Relaxed structures from a DFT study of N on O's site in Cu2O (Pn-3m)

They can include metastable forms and reference structures, such as a clean host or a free molecule. Learned potentials proposed many of the starting structures, and made any amorphous part.

A periodic cell (Cu80NO39, net moment 1 μB), relaxed in HSE06:
120
Lattice="-8.494 4.247 8.494 8.494 -8.494 4.247 8.494 4.247 8.494" pbc="T T T"
Cu 2.079 0.014 2.102
O 3.159 -1.034 3.164
Cu 4.253 -4.247 4.244
Cu 2.116 -2.107 4.235
Cu 4.239 0.005 4.232
Cu 6.374 -6.351 4.251
Cu 0.011 0.015 4.263
O 5.311 -3.185 5.31
O 5.327 1.039 5.292
O -3.2 1.086 5.326
O 1.084 1.078 5.314
Cu 8.472 -6.373 6.365
Cu 6.373 -4.245 6.376
Cu 0.001 -2.111 6.366
Cu 4.255 -2.116 6.371
Cu 8.496 -2.147 6.372
Cu -2.13 0.018 6.374
Cu 2.143 0.012 6.373
Cu 6.379 -0.031 6.366
Cu -4.283 2.135 6.381
Cu 0.013 2.131 6.374
Cu 4.346 2.14 6.385
O 7.435 -5.303 7.445
O 7.427 -1.103 7.439
O -1.061 -1.045 7.427
O 3.201 -1.05 7.436
N 7.426 3.111 7.409
O -5.371 3.185 7.434
O -1.062 3.182 7.433
O 3.246 3.18 7.428
Cu 8.429 4.192 8.445
Cu 6.366 -6.359 8.506
Cu 10.638 -6.356 8.497
Cu 8.505 -4.251 8.507
Cu 4.233 -4.243 8.504
Cu 2.128 -2.111 8.488
Cu 6.361 -2.147 8.51
Cu 10.62 -2.13 8.505
Cu 0.009 0.013 8.487
Cu 4.264 -0.003 8.514
Cu 8.484 -0.033 8.505
Cu -2.136 2.13 8.491
Cu 2.162 2.129 8.484
Cu 6.391 2.103 8.489
Cu -4.29 4.242 8.488
Cu 0.012 4.24 8.487
Cu 4.317 4.237 8.482
O 1.05 -3.171 9.533
O 1.083 1.074 9.539
O 5.287 -3.19 9.58
O 9.576 -3.203 9.575
O 9.536 1.044 9.57
O -3.207 1.078 9.552
O 5.32 1.052 9.585
Cu 2.048 -4.255 10.629
Cu 6.359 -4.252 10.63
Cu 10.656 -4.258 10.625
Cu -0.008 -2.107 10.603
Cu 4.224 -2.125 10.637
Cu 8.506 -2.138 10.628
Cu 12.77 -2.124 10.615
Cu -2.134 0.02 10.609
Cu 2.12 0.002 10.618
Cu 6.377 -0.017 10.64
Cu 10.622 -0.004 10.619
Cu -4.272 2.141 10.609
Cu 0.005 2.122 10.599
Cu 4.258 2.119 10.637
Cu 8.485 2.126 10.629
Cu -2.14 4.242 10.602
Cu 2.139 4.245 10.611
Cu 6.378 4.262 10.642
O 3.16 -1.067 11.698
O 7.442 -1.082 11.694
O 11.696 -1.064 11.668
O -1.069 -1.04 11.668
O -1.074 3.175 11.654
O 3.195 3.191 11.685
O 7.438 3.196 11.705
Cu 2.08 -2.131 12.742
Cu 6.362 -2.137 12.744
Cu 10.637 -2.126 12.731
Cu 0 0.007 12.734
Cu 4.233 -0.003 12.749
Cu 8.499 -0.001 12.744
Cu -2.127 2.121 12.733
Cu 2.13 2.123 12.739
Cu -0.003 4.228 12.715
Cu 4.249 4.26 12.749
Cu -2.111 6.362 12.724
Cu 2.119 6.362 12.723
Cu 6.37 2.131 12.755
O 0.996 -3.203 13.77
O 5.281 -3.197 13.789
O 9.576 -3.193 13.787
O 13.815 -3.171 13.817
O 1.073 1.053 13.799
O 5.3 1.065 13.803
O 9.558 1.075 13.796
O 1.066 5.284 13.772
Cu 8.504 -2.132 14.842
Cu -0.018 6.339 14.848
Cu 4.244 -2.121 14.864
Cu 12.742 -2.112 14.869
Cu 2.135 0.001 14.87
Cu 6.369 -0.001 14.851
Cu 10.616 0.012 14.86
Cu 4.243 2.128 14.87
Cu 2.116 4.232 14.851
O 7.437 -1.07 15.896
O 11.672 -1.052 15.925
O 3.207 -1.044 15.938
O 3.176 3.186 15.931
Cu 4.282 0.012 16.997
Cu 8.49 0.007 16.957
Cu 6.386 2.131 16.989
Cu 4.232 4.254 16.988
Cu 2.032 6.389 16.975
O 5.353 1.058 18.066
Cu 6.414 -0.045 19.133

A periodic cell (Cu80NO39, charge +1, net moment 2 μB), relaxed in HSE06:
120
Lattice="-8.494 4.247 8.494 8.494 -8.494 4.247 8.494 4.247 8.494" pbc="T T T"
Cu 2.119 -0.019 2.118
O 3.184 -1.069 3.188
Cu 6.383 -6.365 4.24
Cu 4.258 -4.249 4.244
Cu 4.241 -0.002 4.245
Cu 2.123 -2.127 4.256
Cu 0.013 0.005 4.25
O 5.317 -3.185 5.308
O -3.147 1.063 5.308
O 1.086 1.062 5.308
O 5.297 1.061 5.309
Cu 8.51 -6.389 6.356
Cu 6.385 -4.248 6.361
Cu 0.008 -2.125 6.38
Cu 4.251 -2.127 6.374
Cu -2.097 -0.001 6.38
Cu 2.134 -0.006 6.379
Cu 6.357 -0.002 6.373
Cu -4.235 2.097 6.37
Cu 0.012 2.12 6.366
Cu 4.242 2.126 6.372
O 7.456 -5.311 7.41
O 7.412 -1.077 7.43
O -5.32 3.132 7.435
O -1.063 3.177 7.424
O 3.185 3.194 7.428
O 7.419 3.171 7.438
O -1.038 -1.058 7.453
O 3.191 -1.07 7.451
Cu 6.398 -6.368 8.483
Cu 10.628 -6.363 8.485
Cu 4.249 -4.253 8.501
Cu 8.502 -4.245 8.483
Cu 2.157 -2.121 8.544
Cu 6.359 -2.142 8.497
Cu 10.616 -2.121 8.492
Cu 0.015 0.021 8.506
Cu 4.222 -0.02 8.546
Cu 8.468 -0.016 8.498
Cu -2.123 2.117 8.493
Cu 2.119 2.145 8.497
Cu 6.354 2.113 8.503
Cu -4.256 4.202 8.487
Cu 8.493 4.228 8.495
O 1.077 -3.197 9.567
O 5.29 -3.18 9.577
O 9.55 -3.179 9.553
O 9.524 1.038 9.571
O -3.179 1.054 9.563
O 1.077 1.078 9.573
O 5.281 1.066 9.578
Cu 2.124 -4.292 10.615
Cu 6.362 -4.259 10.613
Cu 10.617 -4.242 10.608
Cu 0.053 -2.115 10.641
Cu 4.22 -2.091 10.637
Cu 8.481 -2.12 10.617
Cu 12.752 -2.121 10.619
Cu -2.111 -0.003 10.623
Cu 2.14 -0.006 10.643
Cu 6.308 -0.015 10.649
Cu 10.604 -0.012 10.625
Cu -4.247 2.116 10.618
Cu -0.002 2.145 10.615
Cu 8.477 2.118 10.627
Cu 4.238 2.17 10.624
Cu -2.141 4.258 10.609
Cu 2.105 4.288 10.607
Cu 6.372 4.256 10.618
O -1.034 -1.061 11.679
N 3.174 -1.058 11.679
O 7.406 -1.061 11.679
O 11.685 -1.061 11.679
O -1.075 3.2 11.673
O 3.175 3.241 11.676
O 7.431 3.196 11.687
Cu 8.477 -4.24 12.73
Cu 12.741 -4.238 12.74
Cu 2.14 -2.112 12.713
Cu 6.308 -2.109 12.71
Cu 10.605 -2.111 12.732
Cu 0.055 -0.008 12.716
Cu 4.221 -0.028 12.721
Cu 8.482 -0.003 12.741
Cu -2.122 2.128 12.738
Cu 6.364 2.138 12.746
Cu 2.125 2.17 12.742
Cu -0.007 4.254 12.738
Cu 4.259 4.276 12.74
O 1.078 -3.199 13.782
O 5.281 -3.19 13.781
O 9.524 -3.161 13.786
O 13.81 -3.176 13.795
O 1.077 1.075 13.791
O 5.293 1.059 13.783
O 9.55 1.056 13.805
O 1.059 5.309 13.803
Cu 4.222 -2.104 14.813
Cu 2.158 -0.002 14.813
Cu 8.469 -2.107 14.861
Cu 12.745 -2.118 14.861
Cu 6.36 0.019 14.862
Cu 10.616 -0.001 14.866
Cu -0.001 2.122 14.86
Cu 4.25 2.131 14.857
Cu 2.123 4.246 14.864
Cu -0.007 6.364 14.868
O 3.191 -1.053 15.907
O 11.681 -1.059 15.926
O 7.412 -1.047 15.929
O 3.187 3.184 15.926
Cu 6.357 -2.122 16.986
Cu 10.617 -2.121 16.989
Cu 4.251 0.005 16.985
Cu 8.492 0.002 16.992
Cu 6.385 2.125 16.997
Cu 4.251 4.243 16.991
Cu 2.104 6.331 16.997
O 5.317 1.062 18.05
Cu 6.372 -0.004 19.114

A periodic cell (Cu80NO39, net moment 1 μB), relaxed in HSE06:
120
Lattice="-8.494 4.247 8.494 8.494 -8.494 4.247 8.494 4.247 8.494" pbc="T T T"
Cu 2.136 -0.011 2.137
O 3.192 -1.082 3.196
Cu 6.415 -6.362 4.237
Cu 4.26 -4.255 4.238
Cu 2.114 -2.14 4.244
Cu -0.014 -0.005 4.248
Cu 4.251 -0.006 4.249
Cu -2.117 2.122 4.243
Cu 2.121 2.13 4.263
O 5.334 -3.199 5.293
O -3.178 1.061 5.307
O 1.047 1.063 5.307
O 5.313 1.064 5.306
Cu 4.259 -2.136 6.343
Cu 8.517 -6.377 6.38
Cu 6.389 -4.256 6.364
Cu 8.493 -2.119 6.379
Cu -2.117 0.001 6.372
Cu 2.12 -0.004 6.35
Cu 6.368 0 6.372
Cu -4.247 2.108 6.375
Cu -0.013 2.129 6.368
Cu 4.251 2.132 6.365
O 7.447 -5.313 7.432
O -1.047 -1.055 7.432
O 3.19 -1.072 7.393
O 7.418 -1.068 7.439
O -5.314 3.154 7.443
O -1.082 3.19 7.425
O 3.192 3.206 7.419
O 7.453 3.195 7.442
Cu 4.234 -4.259 8.476
Cu 8.492 -4.239 8.5
Cu 2.134 -2.137 8.463
Cu 6.347 -2.135 8.489
Cu 10.606 -2.113 8.51
Cu 0.024 0.009 8.484
Cu 4.24 0.004 8.46
Cu 8.474 -0.004 8.503
Cu -2.124 2.119 8.5
Cu 2.136 2.136 8.479
Cu 6.376 2.133 8.489
Cu -8.467 4.248 8.509
Cu -4.257 4.222 8.51
O 1.082 -3.203 9.538
O 5.28 -3.193 9.546
O 1.091 1.065 9.545
O 5.291 1.077 9.531
O 9.533 -3.164 9.573
O -3.162 1.045 9.576
O 9.532 1.054 9.571
Cu 2.133 -4.272 10.613
Cu 6.344 -4.252 10.607
Cu 10.609 -4.228 10.618
Cu 0.098 -2.107 10.633
Cu 4.207 -2.117 10.622
Cu 8.449 -2.113 10.626
Cu 12.755 -2.115 10.624
Cu -2.079 -0.009 10.626
Cu 2.156 -0.016 10.625
Cu 6.278 -0.015 10.629
Cu 10.604 -0.005 10.625
Cu -4.235 2.109 10.627
Cu 0.026 2.125 10.603
Cu 4.236 2.145 10.6
Cu 8.472 2.119 10.628
Cu -2.118 4.239 10.622
Cu 2.113 4.268 10.603
Cu 6.369 4.25 10.612
O -0.993 -1.062 11.678
N 3.18 -1.069 11.67
O 7.362 -1.061 11.679
O 11.678 -1.062 11.678
O -1.042 3.178 11.67
O 3.179 3.214 11.666
O 7.409 3.179 11.688
Cu 8.473 -4.241 12.731
Cu 12.753 -4.232 12.73
Cu 2.157 -2.111 12.728
Cu 6.279 -2.108 12.729
Cu 10.604 -2.118 12.732
Cu 0.092 -0.015 12.726
Cu 4.2 -0.018 12.721
Cu 8.449 -0.009 12.731
Cu -2.1 2.116 12.732
Cu 2.131 2.148 12.745
Cu 6.338 2.124 12.749
Cu 0.009 4.244 12.739
Cu 4.246 4.26 12.734
O 1.091 -3.185 13.814
O 5.291 -3.201 13.824
O 9.533 -3.175 13.789
O 13.827 -3.17 13.781
O 9.531 1.043 13.784
O 1.08 1.08 13.82
O 5.269 1.062 13.801
O 1.064 5.309 13.803
Cu 12.75 -2.124 14.844
Cu 10.604 -0.01 14.846
Cu 4.241 -2.126 14.894
Cu 8.474 -2.115 14.855
Cu 2.134 0.016 14.895
Cu 6.342 0.012 14.862
Cu 4.231 2.131 14.876
Cu 8.491 2.117 14.857
Cu 2.123 4.251 14.872
Cu 0.01 6.376 14.867
O 11.672 -1.073 15.901
O 7.416 -1.049 15.915
O 3.18 3.195 15.947
O 3.192 -1.05 15.961
Cu 6.368 -2.119 16.983
Cu 10.616 -2.127 16.979
Cu 4.26 0.014 17.012
Cu 8.492 -0.001 16.977
Cu 6.39 2.133 16.992
Cu 4.257 4.246 17.006
Cu 2.113 6.35 17.001
O 5.335 1.076 18.063
Cu 6.395 0.009 19.12

A periodic cell (Cu80NO39, charge -1), relaxed in HSE06:
120
Lattice="-8.494 4.247 8.494 8.494 -8.494 4.247 8.494 4.247 8.494" pbc="T T T"
Cu 2.107 -0.009 2.105
O 3.169 -1.077 3.162
Cu 6.37 -6.388 4.249
Cu 2.113 -2.131 4.234
Cu -0.008 -0.005 4.241
Cu 4.228 -0.016 4.222
Cu -2.128 2.119 4.244
Cu 2.121 2.122 4.242
Cu 4.256 -4.26 4.252
O 5.311 -3.186 5.307
O 5.284 1.04 5.28
O -3.19 1.062 5.311
O 1.053 1.061 5.299
Cu 8.483 -6.378 6.363
Cu 6.37 -4.251 6.368
Cu 4.256 -2.112 6.362
Cu 8.49 -2.125 6.368
Cu -2.127 0 6.37
Cu 2.128 0.011 6.359
Cu 6.37 0.015 6.365
Cu -4.252 2.124 6.372
Cu -0.003 2.122 6.365
Cu 4.258 2.124 6.365
O 7.43 -5.312 7.433
O -1.064 -1.059 7.432
O 7.431 -1.063 7.426
O 3.2 -1.04 7.418
O -5.312 3.184 7.43
O -1.063 3.184 7.43
O 3.183 3.184 7.43
N 7.428 3.183 7.429
Cu 4.241 -4.236 8.505
Cu 8.493 -4.25 8.492
Cu 2.14 -2.101 8.477
Cu 6.375 -2.12 8.489
Cu 10.614 -2.124 8.493
Cu 0.001 -0.002 8.495
Cu 4.26 0.016 8.487
Cu 8.493 0.01 8.491
Cu -2.123 2.12 8.491
Cu 2.124 2.126 8.491
Cu 6.387 2.14 8.478
Cu -4.253 4.244 8.488
Cu -0.003 4.246 8.495
Cu 4.257 4.244 8.496
Cu 8.471 4.23 8.473
O 1.083 -3.161 9.53
O 5.315 -3.177 9.557
O 9.556 -3.191 9.555
O 9.577 1.035 9.577
O -3.179 1.052 9.551
O 1.062 1.065 9.553
O 5.312 1.065 9.562
Cu 10.619 -4.252 10.617
Cu 2.108 -4.246 10.616
Cu 6.371 -4.245 10.617
Cu -0.002 -2.137 10.616
Cu 4.243 -2.122 10.617
Cu 8.495 -2.124 10.613
Cu 12.754 -2.142 10.621
Cu -2.119 -0.006 10.619
Cu 2.12 -0.002 10.615
Cu 6.376 0.004 10.614
Cu 10.634 -0.024 10.631
Cu -4.253 2.111 10.603
Cu -0.002 2.124 10.616
Cu 4.251 2.128 10.615
Cu 8.491 2.118 10.604
Cu -2.129 4.25 10.616
Cu 2.121 4.247 10.619
Cu 6.366 4.243 10.607
O -1.063 -1.064 11.681
O 3.179 -1.064 11.68
O 7.431 -1.067 11.676
O 11.694 -1.085 11.69
O -1.065 3.187 11.674
O 3.182 3.183 11.679
O 7.427 3.178 11.68
Cu 2.111 -2.129 12.734
Cu 6.366 -2.125 12.737
Cu 10.622 -2.137 12.749
Cu -0.005 -0.002 12.739
Cu 4.241 -0.002 12.739
Cu 8.492 -0.002 12.737
Cu -2.124 2.126 12.739
Cu 2.12 2.122 12.74
Cu 6.367 2.122 12.74
Cu 4.244 4.248 12.739
Cu -0.01 4.251 12.743
Cu -2.128 6.372 12.748
Cu 2.108 6.378 12.754
O 1.052 -3.184 13.797
O 5.303 -3.187 13.796
O 9.546 -3.187 13.809
O 13.778 -3.166 13.828
O 1.058 1.06 13.8
O 5.303 1.061 13.801
O 9.551 1.061 13.801
O 1.054 5.304 13.803
Cu 4.244 -2.126 14.863
Cu 8.486 -2.12 14.867
Cu 12.723 -2.109 14.885
Cu 2.12 -0.001 14.862
Cu 6.366 0 14.862
Cu 10.607 0.007 14.874
Cu 4.242 2.123 14.863
Cu 8.491 2.123 14.865
Cu 2.112 4.25 14.867
Cu -0.022 6.384 14.88
O 3.182 -1.061 15.923
O 7.427 -1.057 15.922
O 11.664 -1.048 15.946
O 3.179 3.185 15.922
Cu 4.251 -0.006 16.988
Cu 8.491 0.004 16.997
Cu 6.376 2.118 16.989
Cu 4.244 4.244 16.985
Cu 2.108 6.367 16.986
O 5.313 1.056 18.041
Cu 6.387 -0.02 19.123
